{"formula": "tetragonal SrTiO3(100)", "sg": "No. 140", "case": "film 11.0 angstroms in thickness", "xc": "rev-vdW-DF2", "electron affinity (EA) [eV]": 3.9, "expt.": "SrTiO3 (Pm-3m): electron affinity 3.9 eV"}
{"formula": "PtPdTe4(001)", "sg": "No. 14", "case": "film 6.6 angstroms in thickness", "xc": "PBE", "electron affinity (EA) [eV]": 4.1}
{"formula": "InGaSe2", "sg": "Cm", "case": "sheet, 3 layers", "xc": "HSE06@PBE", "electron affinity (EA) [eV]": 4.2}
{"formula": "BaGa2As2", "sg": "P21/c", "case": "(010) surface, 14.8 Å film", "xc": "HSE06@PBE", "electron affinity (EA) [eV]": 2.4}
{"formula": "InGa4P3As2(11-20)", "sg": "No. 160", "case": "film 7.9 angstroms in thickness", "xc": "PBEsol", "electron affinity (EA) [eV]": 4.1}
{"formula": "GeSiN2O", "sg": "P21", "case": "(100) surface, 19.2 Å film", "xc": "HSEsol", "electron affinity (EA) [eV]": 3.2}
{"formula": "ScInN2(11-20)", "sg": "No. 166", "case": "film 6.5 angstroms in thickness", "xc": "PBE", "electron affinity (EA) [eV]": 3.7}
{"formula": "Pb3S2Se(110)", "sg": "No. 139", "case": "film 11.9 angstroms in thickness", "xc": "LAK", "electron affinity (EA) [eV]": 2.8}
{"formula": "Ga6Se3Te2S", "case": "atomically thin sheet", "xc": "PW91", "remark": "doubtful", "electron affinity (EA) [eV]": 3.6}
{"formula": "ZnSiN2(11-20)", "sg": "No. 166", "case": "film 7.1 angstroms in thickness", "xc": "PBEsol", "electron affinity (EA) [eV]": 4.3}
{"formula": "rhombohedral BiAlO3(11-20)", "case": "film 5.4 angstroms in thickness", "xc": "r2SCAN", "electron affinity (EA) [eV]": 1.9}
{"formula": "Bi4Te3S3", "case": "atomically thin sheet", "xc": "r2SCAN", "electron affinity (EA) [eV]": 5.0}
{"formula": "Mo3SeS2Te3", "case": "atomically thin sheet", "xc": "PBEsol", "remark": "doubtful", "electron affinity (EA) [eV]": 4.1}
{"formula": "Zn2SeTe(11-20)", "sg": "No. 160", "case": "film 6.3 angstroms in thickness", "xc": "LDA", "electron affinity (EA) [eV]": 3.9}
{"formula": "SiO2", "case": "film with its surfaces parallel to the (0001) planes, t ≈ 7 Å, outermost O atoms replaced with S", "xc": "HSE06@PBE", "electron affinity (EA) [eV]": 3.8}
{"formula": "TiO2(10-11)", "sg": "No. 152", "case": "film 3.9 angstroms in thickness", "xc": "LDA+U", "electron affinity (EA) [eV]": 4.5, "expt.": "TiO2 (rutile, P42/mnm): electron affinity 3.9 eV (approximate)"}
{"formula": "BN", "sg": "No. 187", "case": "atomically thin sheet, 5-layer stack", "xc": "LDA", "electron affinity (EA) [eV]": 1.9, "expt.": "BN (cubic, F-43m): electron affinity -0.3 eV"}
{"formula": "hexagonal diamond (C)", "case": "(0001) surface plane, d_slab = 8.3 Å, hydrogen termination", "xc": "r2SCAN+D3(BJ)", "electron affinity (EA) [eV]": 0.5}
{"formula": "HfSiO4(010)", "sg": "No. 65", "case": "film 9.8 angstroms in thickness", "xc": "PBE", "electron affinity (EA) [eV]": 5.6}
{"formula": "GaAlN2(010)", "sg": "No. 8", "case": "film 4.8 angstroms in thickness", "xc": "revPBE+D3", "electron affinity (EA) [eV]": 3.6}
{"formula": "Sr2PbO4-type Cd2SnO4(010)", "case": "film 5.0 angstroms in thickness", "xc": "LDA", "electron affinity (EA) [eV]": 5.2}
{"formula": "Ga2TeS", "case": "atomically thin sheet", "xc": "PBEsol", "remark": "doubtful", "electron affinity (EA) [eV]": 3.9}
{"formula": "PbZnO2", "sg": "No. 99", "case": "atomically thin sheet, 2-layer stack", "xc": "PBE", "remark": "doubtful", "electron affinity (EA) [eV]": 3.2}
{"formula": "SiS2", "case": "sheet", "xc": "HSE06", "electron affinity (EA) [eV]": 2.8}
{"formula": "monoclinic Cu2GeS3(010)", "case": "film 11.1 angstroms in thickness", "xc": "r2SCAN", "electron affinity (EA) [eV]": 4.6}
{"formula": "WSeTe", "sg": "No. 186", "case": "atomically thin sheet, 3-layer stack", "xc": "PBE", "remark": "doubtful", "electron affinity (EA) [eV]": 5.0}
{"formula": "phenacite-type Ge3N4(0001)", "case": "film 7.7 angstroms in thickness", "xc": "PBE0@PBE", "electron affinity (EA) [eV]": 4.5}
{"formula": "Ge2Si3(110)", "sg": "No. 12", "case": "d_slab = 7.7 Å, hydrogen termination", "xc": "PBEsol", "electron affinity (EA) [eV]": 3.4}
{"formula": "CdZnSSe(11-20)", "sg": "No. 160", "case": "film 6.0 angstroms in thickness", "xc": "PBE+D3(BJ)", "electron affinity (EA) [eV]": 3.8}
{"formula": "Ga3Te2Se", "sg": "No. 8", "case": "atomically thin sheet, 1-layer-thick film", "xc": "r2SCAN+D3(BJ)", "remark": "doubtful", "electron affinity (EA) [eV]": 3.6}
{"formula": "Ga2PSb", "case": "film with its surfaces parallel to the (11-20) planes, around 8 Å in thickness", "xc": "PBE", "electron affinity (EA) [eV]": 3.9}
{"formula": "In2AlSb2As(100)", "sg": "No. 44", "case": "film 6.6 angstroms in thickness", "xc": "PBE", "electron affinity (EA) [eV]": 4.5}